Computed values

Crystal & Theory & Remark & Lowest hopping diffusion barrier [eV] \\
\hline
Ag/H/Ge(100)-(2×1) (single Ag adatom, one H per dimer atom) & HSE06//r2SCAN+rVV10 & the same calculation in r2SCAN+rVV10 missed its lab check on barriers; it lies within the top layers, so is no ordinary adatom & 0.018 \\
Os adatom on Pd(111) & RPBE & the same calculation in r2SCAN+rVV10 missed its lab check on barriers; functionals disagree on its spin; the slab's magnetism may be an artefact & 0.092 \\
individual tantalum atom adsorbed on the (111) surface of copper under an equibiaxial compressive strain of 1.5% & RPBE & not checked against measurements & 0.037 \\
O adatom on Mg(0001) & RPBE & the same calculation in r2SCAN+rVV10 missed its lab check on barriers & 0.758 \\
isolated Al adatom on Ru(0001) under 3% biaxial tensile strain & r2SCAN+rVV10 & not checked against measurements & 0.253 \\
single W adatom on the W/Ta(110) surface alloy with 25% W in the top layer & PBEsol & not checked against measurements; the added element's arrangement is assumed & 1.423 \\
single P atom adsorbed on clean RuAl(110) & rev-vdW-DF2 & the same calculation in r2SCAN+rVV10 missed its lab check on barriers & 1.154 \\
a single Os adatom on Ag(111) & r2SCAN+rVV10 & this method missed its lab check on barriers & 0.055 \\
individual titanium atom adsorbed on the (111) surface of platinum under an equibiaxial compressive strain of 3% & RPBE & not checked against measurements & 0.166 \\
individual molybdenum atom adsorbed on the (111) surface of gold under an equibiaxial compressive strain of 3% & PBEsol & not checked against measurements; the adatom is metastable, as it's lower once it enters or rearranges the surface & 0.048 \\
V adatom on W(110) & RPBE & the same calculation in r2SCAN+rVV10 missed its lab check on barriers; functionals disagree on its spin & 0.566 \\
F adatom on Rh(100) & RPBE & the same calculation in r2SCAN+rVV10 missed its lab check on barriers & 0.182 \\
single Si adatom on 4H-SiC(0001), with one H on each top Si atom & rev-vdW-DF2 & the same calculation in r2SCAN+rVV10 missed its lab check on barriers; the adatom is metastable, as it's lower once it enters or rearranges the surface; it has partly or wholly broken a bond of the surface & 1.198 \\
single O adatom on bare CoSi2(111), ending in a Si-Co-Si trilayer & rev-vdW-DF2 & the same calculation in r2SCAN+rVV10 missed its lab check on barriers & 0.538 \\
Pd adatom on Mo(100) & RPBE & the same calculation in r2SCAN+rVV10 missed its lab check on barriers & 0.579 \\
a single F adatom on monolayer 1T-PtS2 & PBEsol & the same calculation in r2SCAN+rVV10 missed its lab check on barriers & 0.539 \\